DFT results

modified spinel Zn₂SiO₄, As dopant on an O site (AsO) (site 1 of 4), sublattice concentration 1/16 by DFT-LDA → calculated gap between filled and empty levels 0.000 eV
monoclinic WCl₄ (No. 12), Br dopant on a Cl site (BrCl) (site 1 of 3), sublattice concentration 1/24 by PBE0-1/3 → calculated gap between filled and empty levels 2.361 eV
monoclinic SnZrS₂Se₂ (No. 12), Te dopant on a Se site (TeSe) (next to 1 Sn and 2 Zr), sublattice concentration 1/8 by r2SCAN+D3(BJ) → calculated gap between filled and empty levels 0.000 eV
monoclinic Fe₂P₂O₇ (No. 12), neutral O vacancy (VO) (site 1 of 3), 33-atom supercell by HSE06 hybrid DFT → calculated gap between filled and empty levels 3.514 eV, net spin moment of the cell 24 μB, largest spin moment on one atom 3.647 μB
chalcopyrite CdSnAs2 (I-42d), In substituting for Cd, 12.5% In by r2SCAN meta-GGA → calculated gap between filled and empty levels 0.000 eV
trigonal Al₅GaAs₄Sb₂ (No. 156), Zn dopant on an Al site (ZnAl) (site 2 of 5), sublattice concentration 1/20 by revPBE0 → calculated gap between filled and empty levels 0.000 eV
trigonal LaSrNaBr₆ (No. 143), neutral Br vacancy (VBr) (next to 8 Br, 2 La, 1 Na and 1 Sr), 27-atom supercell by GGA-PBEsol → calculated gap between filled and empty levels 0.097 eV
Y2CS (P63/mmc), N substituting for C, 1 in 8 by GGA-PBEsol → calculated gap between filled and empty levels 0.000 eV
rhombohedral Y₃La₅Sb₈ (No. 166) by HSE12s → calculated gap between filled and empty levels 0.000 eV
rhombohedral HfGaCr₃Se₈ (No. 160), neutral H interstitial (Hᵢ), 26-atom supercell by r2SCAN meta-GGA (remark: doubtful: the moment doesn't fit the electron count, so bands are partly filled on this k-mesh) → calculated gap between filled and empty levels 0.000 eV
Li2B4O7 (I41cd), F substituting for O (site 3 of 4), 1 in 28 by DSH → calculated gap between filled and empty levels 5.048 eV, net spin moment of the cell 1 μB, largest spin moment on one atom 0.145 μB
LiSnAs (R-3m), neutral Sn-on-As antisite, 24-atom cell by PBEsol+D3 → calculated gap between filled and empty levels 0.000 eV
Ga4AlP2Sb3 (R3m), Zn substituting for Ga (site 3 of 4), 1 in 16 by PBEsol+D3(BJ) → calculated gap between filled and empty levels 0.000 eV
rhombohedral SnMn₂MgO₆ (No. 146), Cl dopant on an O site (ClO) (site 1 of 2), sublattice concentration 1/24 by GGA-PBEsol → calculated gap between filled and empty levels 0.000 eV, calculated widest gap near the Fermi level 0.294 eV
trigonal Al₄In₂N₃P₃ (No. 156), neutral Al vacancy (VAl) (site 3 of 4), 48-atom supercell by r2SCAN meta-GGA → calculated gap between filled and empty levels 0.000 eV
Ga5Al3As8 (R3m), neutral As-on-Ga antisite (site 3 of 5), 48-atom cell by PBEsol+D3 → calculated gap between filled and empty levels 0.193 eV